DFT results

We ran r²SCAN on LaFe6Si6 [P6/mmm] and found that its volume is 13.6 Å³ per atom. When La3SiO2N3 [Fmm2] is calculated with r²SCAN, the volume is 14.3 Å³ per atom. We ran r2SCAN+rVV10 on Cs2CaYbSb2 [P-4m2] and found that its volume is 42.1 Å³ per atom. We ran r2SCAN+rVV10 on Ba2ZnP2 [Cmc2_1] and found that its volume is 29.6 Å³ per atom. When FeZn3 [Pm-3m] is calculated with r²SCAN, the volume is 13.0 Å³ per atom. When Y6Pd2Zn [Immm] is calculated with r²SCAN, the volume is 26.1 Å³ per atom. We ran r²SCAN on Rb2Pa(PO4)2 [P-3] and found that its volume is 18.6 Å³ per atom. When TaNbPd2 [P4/mmm] is calculated with r²SCAN, the volume is 16.1 Å³ per atom.